α-cristobalite SiO2(101) with a single-silanol density of 4.9 nm⁻², band of the Si-O stretch of OH bonded to Si (one mode per cell) at the reacting site after the step O-H* + Ir(EtCp)(cod) → O-Ir(cod)* + EtCpH (cod = 1,5-cyclooctadiene), 1.6 nm² cell / rev-vdW-DF2 (remark: the product may have lower forms) / mean bond length ⟨r⟩ of the stretching bonds 1.641 Å